Computed values

AgGaTe2 (No. 38), -2.4% uniaxial strain along [010], other dimensions held by PBEsol -> density of states within about 0.4 eV of the Fermi energy 0.254 states/eV per atom, strain energy 3.538 meV atom⁻¹, uniaxial normal stress (compression negative) -1.544 GPa
CoPd2 (No. 63), spins 90° spiral by PBEsol -> density of states within about 0.4 eV of the Fermi energy 1.589 states/eV per atom, max. atomic spin moment ms 1.954 μ_B, ΔE with respect to the parallel-spin start 190.0 meV per Co atom
FeCoSi (No. 62) by HSE06 -> density of states within about 0.4 eV of the Fermi energy 0.320 states/eV per atom, spin polarisation near the Fermi level -37.16 %, max. atomic spin moment ms 2.847 μ_B
V3As2 (No. 83), -4.5% biaxial strain in the (110) plane by r2SCAN (remark: doubtful) -> density of states within about 0.4 eV of the Fermi energy 0.560 states/eV per atom, spin polarisation near the Fermi level 14.75 %, max. atomic spin moment ms 1.720 μ_B
Mg7P3 (No. 186) by PBEsol -> density of states within about 0.4 eV of the Fermi energy 0.347 states/eV per atom
Cr2NiAu (No. 123), +1.2% uniaxial strain along [110] by PBEsol -> density of states within about 0.4 eV of the Fermi energy 1.069 states/eV per atom, max. atomic spin moment ms 2.125 μ_B, strain energy 1.569 meV atom⁻¹, uniaxial normal stress (compression negative) 3.360 GPa
TiV2SnS8 (No. 10) by LDA -> density of states within about 0.4 eV of the Fermi energy 0.580 states/eV per atom, spin polarisation near the Fermi level 51.04 %, max. atomic spin moment ms 1.014 μ_B
Co2PdPtFe8 (C2/m) by LDA -> density of states within about 0.4 eV of the Fermi energy 1.068 states/eV per atom, spin polarisation near the Fermi level -38.11 %, max. atomic spin moment ms 2.608 μ_B
YSc3Pd8Cu4 (No. 71), +1.5% uniaxial strain along [001], other dimensions held by PBEsol -> density of states within about 0.4 eV of the Fermi energy 0.327 states/eV per atom, strain energy 2.171 meV atom⁻¹, uniaxial normal stress (compression negative) 3.223 GPa
TiIrO4 (No. 47) by HSE06 -> density of states within about 0.4 eV of the Fermi energy 0.180 states/eV per atom
Ti3MoPd2 (P-3m1) by MS2 -> density of states within about 0.4 eV of the Fermi energy 0.962 states/eV per atom
MnVRh10 (No. 44) by PBEsol (remark: not the ground state) -> density of states within about 0.4 eV of the Fermi energy 1.246 states/eV per atom, spin polarisation near the Fermi level 10.48 %, max. atomic spin moment ms 2.609 μ_B